formula  case  functional  remark  result
gaseous Te(NH2)2⁺  doublet, cation of: diamidotellurium  ωB97X-D3(BJ)  -  Hirshfeld charge on Te 0.75 e; least positive Hirshfeld partial charge on an amido (NH2) ligand 0.08 e; max. Hirshfeld charge per NH2 ligand 0.17 e; Hirshfeld N$_α$ − N$_β$ for the Te atom 0.64; lowest Hirshfeld spin population (N$_α$ − N$_β$) of one amido ligand 0.03; highest Hirshfeld spin population of any NH2 group 0.33
gaseous TeCl(OiPr)⁺  doublet, cation of: chloro(isopropoxo)tellurium  ωB97X-D3(BJ)  the ion is at best metastable  Hirshfeld charge on Te 0.82 e; Hirshfeld charge on Cl 0.05 e; Hirshfeld charge of the isopropoxy group 0.14 e; Hirshfeld N$_α$ − N$_β$ for the Te atom 0.71; Hirshfeld N$_α$ − N$_β$ for the Cl atom 0.10; OiPr spin population (Hirshfeld) 0.19
gaseous Te(OH)(OMe)⁺  doublet, cation of: hydroxo(methoxo)tellurium  ωB97X-D3(BJ)  -  Hirshfeld charge on Te 0.91 e; Hirshfeld charge on the OH ligand 0.01 e; Hirshfeld partial charge on the methoxido ligand 0.08 e; Hirshfeld N$_α$ − N$_β$ for the Te atom 0.72; Hirshfeld spin population on the hydroxo ligand 0.11; Hirshfeld spin population of the methoxide ligand 0.17
gaseous TeO2Cl2  name: dichlorodioxotellurium  ωB97X-D3(BJ)  -  Hirshfeld charge on Te 0.80 e; Hirshfeld (stockholder) charge of each O atom -0.36 e; Hirshfeld (stockholder) charge of each Cl atom -0.04 e